Computed values

compound & system & method & remark & E$_{TS}$ − E$_{IS}$, with the reactants adsorbed separately as the initial state [eV] \\
\hline
H$_2$O_ads + Cl_ads → HCl_ads + OH_ads on mixed Al/Cu-terminated η2-CuAl(001) (b < c < a) & - & r2SCAN+rVV10//rev-vdW-DF2 & the same calculation in rev-vdW-DF2 missed its lab check; a lower minimum lies just before the saddle & 1.13 \\
reaction Hf(MeCp)(NH)* + H* → Hf(NH)* + MeCpH* on Hf/N-terminated HfN(100) & MeCpH: 1-methylcyclopentadiene & RPBE//rev-vdW-DF2 & the saddle is only one stage's, and another may be higher; a lower path, on which other bonds change too, may exist; DFT didn't follow the whole path & 2.65 \\
reaction MoCp2Cl2* + Zn* → MoCp2Cl* + ZnCl* on Mo(110) & - & optB88-vdW//rev-vdW-DF2 & the same calculation in rev-vdW-DF2 missed its lab check; the barrier may be far too high, as the path may not begin at the reactant's lowest pose; DFT didn't follow the whole path & 1.62 \\
reaction Ir(MeCp)(chd)* + H* → Ir(chd)* + MeCpH* on Ir(211) precovered with 5.5 H per nm² & 1.82 nm² cell, MeCpH: 1-methylcyclopentadiene, chd: 1,3-cyclohexadiene & r2SCAN+rVV10//rev-vdW-DF2 & the same calculation in rev-vdW-DF2 missed its lab check on clean surfaces' barriers; an adsorbate's ring lies on the surface, and has nearly left its metal; the barrier may be too low, as DFT didn't follow the whole path; a lower path may have been missed & 0.67 \\